First-principles data

Formula  Method  Remark  Theoretical optical gap E_opt from Tauc extrapolation [eV]  n at 633 nm
amorphous Si59Mg41 oxynitride with 21% N  r2SCAN with HSE06's shift  a learned potential made the glass  5.498  1.671